r2SCAN on r2SCAN+rVV10 geometries predicts that intact adsorbed Si(OEt)4 on pristine NiSi(010) in the Pnma setting with b as the smallest lattice parameter (surface coverage 0.44 nm⁻²) (remark: the thin slab distorts; the surface is metastable, as it has a lower form) has a WF after adsorption of 3.43 eV.